Calculated properties

Within r2SCAN meta-GGA, Ni₃Pd₇ [C2/m] is found to have a density of 11.00 g/cm³ and a cohesive energy of 4.25 eV/atom.
Within r²SCAN+U, BaCu₂V₂O₈ [I-42d] is found to have a density of 4.92 g/cm³ and an energy above competing phases of -4 meV/atom.
Bi₁₇W₃O₃₄ [P1] was studied in r²SCAN+U+rVV10, where its density equals 9.07 g/cm³ and its energy above competing phases equals 57 meV/atom.
YFe2Si2 [I4/mmm] was studied in DFT (PBEsol), where its density equals 5.89 g/cm³, its energy above competing phases equals -57 meV/atom and its states at Fermi level equals 0.88 per eV per atom.
Mg₂ZrO₄ [P4₃22] was studied in r2SCAN meta-GGA, where its density equals 4.10 g/cm³, its energy above competing phases equals 63 meV/atom and its cohesive energy equals 6.16 eV/atom.
Within r²SCAN+rVV10, zirconium nitride bromide [R-3m] is found to have a density of 5.47 g/cm³, an energy above competing phases of -189 meV/atom and a cohesive energy of 6.03 eV/atom.
Within r2SCAN meta-GGA, Zn₂TeO₅ [C2/c] is found to have a density of 6.29 g/cm³, an energy above competing phases of 20 meV/atom and a cohesive energy of 3.80 eV/atom.
ZrIrZn [Cmcm] was studied in r2SCAN meta-GGA, where its density equals 11.32 g/cm³, its energy above competing phases equals -118 meV/atom, its cohesive energy equals 5.56 eV/atom and its states at Fermi level equals 0.36 per eV per atom.
K2Zn(SO4)2·6H2O [P21/c] was studied in r²SCAN+U+rVV10, where its density equals 2.35 g/cm³ and its energy above competing phases equals -6 meV/atom. Experimentally, K2Zn(SO4)2·6H2O (P21/c) has a density of 2.2458 g/cm³ (293 K).
KSbB2O6 [Cc] was studied in r2SCAN meta-GGA, where its density equals 3.75 g/cm³, its energy above competing phases equals -7 meV/atom and its cohesive energy equals 5.50 eV/atom.
Within r2SCAN meta-GGA, CaPbTi2O6 [R3] is found to have a density of 6.11 g/cm³, an energy above competing phases of 30 meV/atom and a cohesive energy of 6.10 eV/atom.
Within r2SCAN meta-GGA, ZrCrAs₂ [P-3m1] is found to have a density of 6.48 g/cm³, an energy above competing phases of 15 meV/atom, a cohesive energy of 4.58 eV/atom and a states at Fermi level of 0.38 per eV per atom.
Within r2SCAN meta-GGA, β-thorium disilicide is found to have a density of 7.81 g/cm³, an energy above competing phases of -30 meV/atom, a cohesive energy of 5.72 eV/atom and a states at Fermi level of 0.43 per eV per atom. Measurements on it find a density of 7.78 g/cm³ (β, hexagonal, theoretical (X-ray) density).
PtVO₄ [I4₁md] was studied in r²SCAN+U, where its density equals 8.29 g/cm³ and its energy above competing phases equals -4 meV/atom.
Cu3Ni4ZrO12 [Im-3] was studied in r2SCAN meta-GGA, where its density equals 6.49 g/cm³, its energy above competing phases equals 52 meV/atom, its cohesive energy equals 4.80 eV/atom and its states at Fermi level equals 0.20 per eV per atom.
Within r2SCAN meta-GGA, V5Ga2C3 [R-3m] is found to have a density of 6.38 g/cm³, an energy above competing phases of -1 meV/atom, a cohesive energy of 5.78 eV/atom and a states at Fermi level of 0.51 per eV per atom.